Formula  Symmetry  System  Functional  Remark  Result
the reaction CH2NH* → CHNH* + H* on Si-terminated C54-TiSi2(111)  -  -  harmonic transition-state theory on RPBE//rev-vdW-DF2  -  log10 of the forward rate constant in s⁻¹ (200 °C) 4.8; log10 of the forward rate constant in s⁻¹ (300 °C) 6.2; log10 of the forward rate constant in s⁻¹ (400 °C) 7.2; log10 of the backward rate constant in s⁻¹ (300 °C, per site at unit coverages) 7.0; log10 of the reaction probability per collision from the gas (300 °C) -3.6
clean Si(001)-2×1, with its top layer of Ge  -  reaction Al (second layer) + Ge (top layer) → Al (top layer) + Ge (second layer) (direct exchange between the top two layers; the two bonded atoms swap places directly, with no adatom or vacancy to help), 2.36 nm² cell  RPBE//r2SCAN+rVV10  not checked against measurements  activation barrier (from an intermediate) 0.93 eV; reverse barrier 1.44 eV
3-layer stack of BN in Ab Bc Ab stacking  -  atomic planes listed from the bottom, A/B/C for anions and a/b/c for cations  LDA  not checked against measurements  valence band maximum relative to the vacuum above -6.128 eV; conduction band minimum relative to the vacuum above -1.901 eV
Ti at the [1-10]-tilt Σ11 (113) symmetric grain boundary in fcc Cu  -  with 1.18 solute atoms per square nanometre  RPBE  the same calculation in r2SCAN missed its lab check  segregation energy from its most stable site in bulk Cu (negative if bound) (most stable site) -0.14 eV
gas-phase dissociative ionization e⁻ + IrCp(C2Me2)(CO) → IrCp(CO)⁺ + MeC≡CMe + 2 e⁻  -  C2Me2: 2-butyne  ωB97M-V//ωB97X-D3(BJ)  not checked against measurements  thermochemical threshold energy at 0 K 9.34 eV
O₂ on amorphous SiO₂ with 4.1 Si-CH₃ groups/nm²  -  undissociated, 0.69 molecules/nm²  r2SCAN+rVV10  one small patch, and a learned potential made the glass; at best metastable, as a reacted form is lower in r2SCAN+rVV10  shortest nonbonded distance from adsorbate O to surface Si 3.44 Å; largest change in O-O bond length on adsorption 0.000 Å
reaction HF + Si₂H₆ → SiH₂F(SiH₃) + H₂ in aqueous solution  -  undissociated solutes at 1 mol L⁻¹ in pure water, no explicit solvent molecules  ωB97M-V/C-PCM//B3LYP-D4  checked against only a few measurements  Gibbs energy of reaction at 25 °C -85.2 kJ/mol
La_Hf in the W(110)/a-HfO₂/W(110) stack with 6.2 excess O per nm²  -  2.7 Å from the outer electrode plane, interface 1, nearest neighbours 7 O, 8.8×10¹³ per cm²  r2SCAN  one site in one model; includes a wider rearrangement of the stack; not checked against measurements  formation energy at the electrode's Fermi level (against double hcp La and hcp Hf) -0.17 eV
atomic Br adsorbed on hydroxylated anatase TiO2(001), with 4.7 terminal OH per nm²  -  coverage of 0.78 × 10¹⁴ cm⁻²  RPBE-D3//r2SCAN+rVV10  not checked against measurements; the real surface's reconstruction is left out  adsorption energy (negative if bound) -0.50 eV; adsorption energy (against half a free Br2 molecule) 0.62 eV
β-Si3N4(0001) with 6.0 NH2 and 6.0 NH per nm²  -  band of the rock of NH2 bonded to Si (the highest in wavenumber of 3 such; one mode per cell) at the reacting site after the step N-H* + Hf(NEtMe)4 → N-Hf(NEtMe)3* + HNEtMe, 1.5 nm² cell  PBEsol  such values missed their lab check in r2SCAN+rVV10; the product may have lower forms  harmonic wavenumber 906 cm-1
calcium–ruthenium neutral-atom pair in isolation  -  lowest-energy state found, zero impact parameter, as a function of c.m. collision energy  scalar-relativistic Hartree-Fock  not checked against measurements  distance of closest approach (at 3 eV) 1.996 Å; distance of closest approach (at 10 eV) 1.587 Å; distance of closest approach (at 30 eV) 1.309 Å; distance of closest approach (at 100 eV) 1.031 Å; distance of closest approach (at 300 eV) 0.807 Å; distance of closest approach (at 1000 eV) 0.578 Å
Si vacancy with added H near the interface of SiO2 on the polar faces of 4H-SiC  -  in the 4H-SiC, 3.2 Å away from interface 1 with SiO₂, Si face (0001)  r2SCAN  one site in one model; the defect moves or rebonds away from this site; a broken-symmetry spin state; not checked against measurements  binding energy (positive if bound) relative to a free H atom (charge 0 before and after) 4.31 eV
TaN  Fm-3m  randomly placed C atoms on N sites, 5.8 per 100 lattice sites, or 12% of the N sites  PBEsol  the perfect host distorts too  density 15.3 g/cm³; volume change from the perfect crystal with as many sites (uncertain by 0.5 points or more) 0.7 %
aqueous [Sn(OH)(H2O)3]⁺  -  distorted seesaw, singlet  ωB97M-V/SMD//B3LYP-D4 with no outer waters  -  Wiberg bond order from Sn to hydroxide 0.68; lowest Wiberg bond order from Sn to water 0.23; highest Wiberg bond order from Sn to water 0.31
bare wurtzite ZnO(10-10)  -  ordered monolayer of the thiol C12H26S (R-SH → RS* + H*, R = dodecyl, H* on a surface anion), molecules packed at 3.98 per nm², 2 to a cell  optB88-vdW on rev-vdW-DF2 geometries  not checked against measurements  reaction energy per molecule (from the uncoated surface and the gas, negative if favourable) -3.21 eV
gas-phase dissociative ionization e⁻ + AgCl(PMe3) → AgCl + PMe3⁺ + 2 e⁻  -  -  r2SCAN-D4//ωB97X-D3(BJ)  not checked against measurements  thermochemical threshold energy at 0 K 9.57 eV
Ge  Fd-3m  H interstitial at an extrinsic (111) SF, +1 charge state, referenced to its preferred site in the bulk  r2SCAN (VASP)  not checked against measurements  site energy (11.5 Å from the fault's middle, beside 2 Ge) 0.003 eV
aqueous [Hg(C5H7O2)(H2O)]⁺  -  linear, singlet, ligand bound by 1 C; ligand, in any protonation state: acetylacetonate  ωB97M-V/SMD//B3LYP-D4 with no outer waters  -  HOMO energy -10.021 eV; LUMO energy (may be a diffuse state) -0.244 eV; continuum solvation energy -351.3 kJ/mol; dipole moment (about the center of mass) 12.68 D
clean TiN(100) slab  -  Cl atom (bonded to B, and to Ti of the surface; one of 3 alike) of intact adsorbed BCl3, coverage 0.86 × 10¹⁴ cm⁻²  PBEsol ΔSCF on r2SCAN+rVV10 geometries  not checked against measurements  core-level Cl 2p3/2 binding-energy shift (relative to Cl bonded to B in gaseous BCl3, after adding the adsorbate-free surface's work function) -3.92 eV
polar orthorhombic (Pca21) ZrO2 with Mg on 3.12% of the cation sites and Ta on 6.25% of the cation sites  -  stress-free, one quasi-random Zr29Ta2MgO64 cell, single domain, axis 1 the long one and 3 along the polarization as counted from fluorite  r2SCAN  not checked against measurements  piezoelectric constant e33 -1.53 C/m²; piezoelectric constant e31 -2.20 C/m²; piezoelectric constant e32 -1.92 C/m²; piezoelectric constant e15 -0.34 C/m²; piezoelectric constant e24 0.73 C/m²
gaseous ZrF4(C2H4)⁺  -  doublet, in loosely held pieces, cation of: (ethylene)tetrafluorozirconium  ωB97X-D3(BJ)  -  zero-point energy 1.628 eV
gas-phase reaction Si(OCH3)3(CH2CH2CH3) + Si(NH2)4 → Si(NH2)(OCH3)2(CH2CH2CH3) + Si(NH2)3(OCH3)  -  second reactant: a molecular model of an amino group; surface modeled: silicon nitride  ωB97X-D3(BJ)  -  transition-state entropy at 298 K and 1 bar (relative to the separated reactants, singlet path, step 1 of 2) -235.3 J/(mol K); zero-point contribution to the transition-state enthalpy (relative to the separated reactants, singlet path, step 1 of 2) 14.8 kJ/mol
formation of [Ni(H₃SiO₄)₂(H₂O)₄] from [Ni(H₃SiO₄)(H₂O)₅]⁺ and H₃SiO₄⁻ in aqueous solution with loss of H₂O  -  ligand, in any protonation state: silicate  PBE0-D3(BJ)/SMD//B3LYP-D4 with no outer waters  the same calculation in ωB97M-V/SMD missed its lab check; the method's mean absolute error on like measurements is 8.8 log units  log10 of the binding constant at 25 °C 7.7
gas-phase reaction SiMe3(NC4H8) + H2O → SiMe3(OH) + pyrrolidine  -  NC4H8: pyrrolidino  ωB97M(2)//PBE0-D3(BJ)  not checked against measurements  reaction enthalpy at 298 K -37.2 kJ/mol
gas-phase reaction Co(acac)(C2H4)2 → Co(C2H4)2 + acac  -  acac: acetylacetonato  PBE0-D3(BJ)  not checked against measurements; a ground state's spin is unsure  bond dissociation enthalpy at 298 K 335.0 kJ/mol; reaction entropy at 298 K and 1 bar 186 J/(mol K)
selenium vacancy in an isolated 2H-phase WSe₂ monolayer stretched biaxially by 2%  -  -  HSE06  such sites, shapes and spins missed their lab check  net spin moment (charge 0) 0.0 μB; net spin moment (charge -1) 1 μB
AlN  P6₃mc  wurtzite, uniaxial compression along [10-10], all other stress components relaxed  RPBE  -  true compressive stress (at 12% compressive strain) 30.9 GPa; true compressive stress (at 14% compressive strain) 31.8 GPa; true compressive stress (at 15% compressive strain) 31.6 GPa; true compressive stress (at 16% compressive strain) 30.3 GPa
one Fe atom on a perfect InSe monolayer without a substrate  -  -  RPBE on r2SCAN+rVV10 geometries  the same calculation in r2SCAN+rVV10 missed its lab check  binding energy (at its deepest site, against the free atom, positive if bound) 2.17 eV
a-In-Ga-O (cation ratio In:Ga = 1:1)  -  O atom (neighbours In at 2.09 Å (which has 5 O), In at 2.09 Å (5 O), In at 2.15 Å (6 O); 2.42 Å from the defect) at an O vacancy (charge +2; the missing O was bonded to 3 In and 1 Ga; nearest metals Ga at 2.0 Å, In at 2.3 Å, In at 2.5 Å, In at 2.7 Å and In at 3.3 Å)  r2SCAN  such values missed their lab check; a learned potential made the glass  quadrupole coupling C_Q of ¹⁷O 5.48 MHz; field-gradient asymmetry η 0.41
an isolated pair of neutral Ar and K atoms  -  lowest electronic state found, relative to the separate atoms  scalar-relativistic PBE0  not checked against measurements  interaction energy (1.6 Å apart) 14.58 eV; interaction energy (1.8 Å apart) 7.556 eV; interaction energy (2 Å apart) 3.811 eV; interaction energy (2.2 Å apart) 1.894 eV; interaction energy (2.4 Å apart) 0.944 eV; interaction energy (2.6 Å apart) 0.482 eV
loss of H⁻ from BHI on gas-phase electron attachment to leave neutral BI  -  -  ωB97M-V//ωB97X-D3(BJ)  not checked against measurements  thermochemical threshold energy at 0 K 2.09 eV
zinc-blende SiC (3C, F-43m) with 3.12% B substitution on the Si sublattice (1.5×10²¹ dopants/cm³)  -  periodically doped with neutral impurities, r2SCAN cell parameters from before doping, excluding SOC  HSE06 on r2SCAN geometries  not checked against measurements  Fermi level below the valence band edge (undoped host with as many holes in jellium) 0.173 eV